Computed values

compound; space group; system; method; remark; electron effective mass [m₀]; measured
NiTeMoO₆; #18; -; rVV10; "not the ground state; doubtful"; 4.91; -
Sr₃V₂O₈ (strontium orthovanadate); #166; -1% equibiaxial strain in (10-10); r²SCAN; doubtful; 2.18; -
Cs₃H₂F; #71; -; mTASK; doubtful; 0.77; -
MgLa₂SnO₆; #148; -; HSE06; -; 0.64; -
Ge₂SeTe; #31; +2.4% equibiaxial strain in (010); rev-vdW-DF2; -; 0.26; -
α-boron trioxide; #152; under uniaxial strain of -3% in the [0001] direction; r²SCAN; -; 1.66; -
gamma-tungsten(VI) oxide; -; -; PBEsol; -; 0.39; electron mass = 0.9 m_e (298 K, approximate value)
Al₂Ti₂O₇; #15; -; PBEsol; -; 2.43; -
N (nitrogen); #2; under uniaxial strain of -0.75% in the [010] direction; HSE06+D3(BJ); -; 1.21; -
C3H12AlN; R3m; -; MGGAC; -; 1.61; -
bromoform (CHBr3); P63; at 4 GPa; rVV10; -; 0.84; -
langasite-type La₃Ga₅SnO₁₄; -; -3% biaxial strain in (0001), no Poisson relaxation; r²SCAN; -; 0.42; -
XeC₂O₄F₂; #12; -4.5% biaxial strain in (100), no Poisson relaxation; rVV10; -; 2.13; -
MgCu2SnS4; P-42m; -; rSCAN; doubtful; 0.31; -
YAgSe₂; #12; cell parameters taken from YAgS₂; r²SCAN; -; 0.89; -
K₂AgAuTe₂; #12; -; r2SCAN+D3(BJ); -; 0.36; -
post-perovskite aluminum oxide; -; at 4.5 GPa; GLLB-SC; -; 0.42; -
NaMgBiI₆; #149; -; MN15-L; -; 0.73; -
La₂Ni₂O₇; #227; -; r²SCAN; -; 1.02; -
Cu₂ZnSiSe₂Te₂; #5; -; PBEsol; -; 0.06; -
CsTaAs₂O₈; #12; +1% biaxial strain in (010), no Poisson relaxation; r²SCAN; -; 1.02; -
vacancy-ordered double perovskite Cs2TeBr6; Fm-3m; +0.75% uniaxial strain along [001]; PBEsol; -; 0.39; -
LuInO₃; #161; -; TASK; -; 0.38; -
NaRbLa₂O₄; #187; -; PBEsol; -; 0.48; -